| compound | symmetry | system | method | remark | result |
|---|---|---|---|---|---|
| cubic MgO | Fm-3m | boron–titanium defect pair (BMg–TiMg), charge -1, spin 1, about Cs symmetry, nucleus: O with 5 Mg at 1.96 to 2.06 Å, 4.79 Å from the atom with the most spin | r²SCAN on HSE06 geometries | in a test radical the isotropic part was over 25% off the all-electron value | ¹⁷O A_iso -28.1 MHz; anisotropic part b of the ¹⁷O hyperfine interaction (A∥ = a_iso + 2b) -3.70 MHz |
| a-In-Zn-O (cation ratio In:Zn = 1:2) | - | metal with a share of the trapped electrons at interstitial H (charge -1; with two electrons trapped on metals) | r²SCAN ΔSCF | not checked against measurements; a learned potential made the glass; most sites may ionize in a larger cell; most sites include a lasting rearrangement of the glass; most sites are probably less stable than at charge +1 | 1-standard-deviation spread of the In 3d XPS chemical shift over the 32 sites at which that atom is indium 0.25 eV; 1-standard-deviation spread of the Zn 2p XPS chemical shift over the 16 sites at which that atom is zinc 0.33 eV |
| pristine (111) facet of Rh | - | ordered monolayer of the carboxylic acid C7H5F9O2 (R-COOH → RCOO* + ½ H2, R = 1H,1H,2H,2H-perfluorohexyl), coverage 2.3 molecules nm⁻², 1 per surface cell | BEEF-vdW on rev-vdW-DF2 geometries | not checked against measurements | ΔE_rxn per molecule (vs uncoated surface + gas, negative if favourable) -0.97 eV; work function of the surface without the monolayer 5.36 eV |
| transition state of the gas-phase silylation Ir(EtCp)(CO)2 + SiH4 → Ir(SiH3)(CO)2 + EtCpH | - | singlet path, step 1 of 2; EtCpH: 1-ethylcyclopentadiene | ωB97X-D3(BJ) | - | H–C separation for the bond created by the reaction 2.86 Å; Mayer bond order of the H–C bond formed in the reaction 0.00 |
| GaN(10-10) with one NH2 on each top Ga and one H on each top N, after adsorption of 1.0 HF per nm² | - | reaction HF(g) → HF(surface, split or whole), 0.99 nm² surface cell | HSE06//r²SCAN+rVV10 | not checked against measurements | mean energy of reaction for building up this coverage from zero -1.21 eV |
| a-Ga-Zn-O (cation ratio Ga:Zn = 5:1) | - | O atom (bonded to 2 Ga and 1 Zn; 2.69 Å from the defect) at interstitial H (charge +1; as a hydroxyl; nearest metals Ga at 2.4 Å, Ga at 2.5 Å, Ga at 2.9 Å, Ga at 3.0 Å and Ga at 3.0 Å) | r²SCAN | not checked against measurements; a learned potential made the glass; without the cell's charged background, about 0.2 eV higher per unit of positive charge; with the core hole its sign may differ | ΔEB(O 1s, initial state) with respect to the pristine-film O average -0.27 eV; O 1s BE shift (initial state only, same atom, defective minus pristine) 0.25 eV |
| a-HfO2 on a-In3GaZn2O8 | - | Ga atom (bonded to 1 H at 1.69 Å and 3 O at 1.79 to 1.85 Å; bonded to the added H; 1.0 Å into the amorphous In3GaZn2O8 from the interface) at an O vacancy with added 2 H (charge +2; 0.4 Å into the amorphous In3GaZn2O8 from the interface) in a stack | r²SCAN ΔSCF on HSE06 geometries | atoms' shifts narrowly missed their lab check; one small model of the interface | Ga 2p chemical shift relative to the same atom in the absence of the defect 0.94 eV |
| hexagonal TaSi2 | P6_222 | freestanding 0.82-nm-diameter nanowire oriented along the [10-10] direction, periodic Ta10Si20 cell of 30 atoms, current parallel to the wire, at 300 K | r²SCAN | not checked against measurements | ballistic Landauer conductance 2.63 G₀; Sharvin conductance per unit area 0.390 ×10¹⁵ S/m²; ratio of ballistic conductance per cross-sectional area to that of the bulk 1.10; ratio of electrical conductivity to that of the bulk for a common constant relaxation time 0.925 |
| oxygen interstitial (O_i) in the vicinity of the monolayer WS2/a-HfO2 interface | - | 0.1 Å into the monolayer WS2 from interface 1, bonded to 1 S at charge 0, bonded to 1 H + 1 Hf at charge -2 | HSE06+D3(BJ) | one site in one model; shallow levels aren't counted; the defect moves or rebonds away from this site | stable defect charge at EF = EV of 1L-WS2 0.00 e; energetically favored charge state for a Fermi energy at the bottom of the conduction band of single-layer WS2 -2 e |
| tetragonal WSi2 | I4/mmm | fluorine interstitial migration, at the highest-energy saddle point for 3D diffusion, F coordinated by 2 Si and 2 W | r²SCAN | - | partial charge on fluorine from Bader analysis -0.99 e; volume of the F atom's Bader basin 7.9 Å³ |
| Al(CH3)2 adsorbed on Al/Ir-terminated IrAl(110) precovered with 3.9 Al per nm² | - | 1.02 nm² cell | RPBE//rev-vdW-DF2 | the same calculation in rev-vdW-DF2 missed its lab check on clean surfaces | formation energy relative to Al(s), CH4(g) and H2(g) 0.49 eV; weakening of adsorption relative to the clean surface (positive if weaker) 0.23 eV |
| otherwise H-covered Si(110) | - | reaction SnH3* + H* → SnH2* + H2(g) (elimination from an adsorbed fragment; the group's H leaves with the other site's H) at two bonded surface atoms (Si-SnH3 and Si-H), 1.25 nm² cell | r²SCAN+rVV10 | its k-points omit Γ, so the gap may be too wide | calculated E_LUMO − E_HOMO of the thin slab before the step (surface states counted) 2.06 eV; calculated E_gap (thin slab, incl. surface states, TS) 1.27 eV |